Computed values

Formula & System & Method & Remark & 0 K thermochemical threshold energy [eV] \\
\hline
gas-phase ion-pair dissociation e⁻ + WS2 → WS⁺ + S⁻ + e⁻ & - & r²SCAN-D4//ωB97X-D3(BJ) & not checked against measurements; a ground state's spin is unsure & 10.78 \\
reaction BClBr2(g) + e⁻ → BBr2(g) + Cl⁻(g) & - & PBE0-D3(BJ)//ωB97X-D3(BJ) & not checked against measurements & 1.45 \\
the gas-phase dissociative ionization e⁻ + RuCl2(CO)4 → RuCl2(CO)3⁺ + CO + 2 e⁻ & - & r²SCAN-D4//ωB97X-D3(BJ) & not checked against measurements & 10.51 \\
gas-phase dissociative ionization e⁻ + 4-MeC6H4NH2 → C7H7⁺ (SMILES Cc1cc[c]cc1) + NH2 + 2 e⁻ & parent molecule: 4-methylaniline & ωB97M-V//ωB97X-D3(BJ) & - & 12.44 \\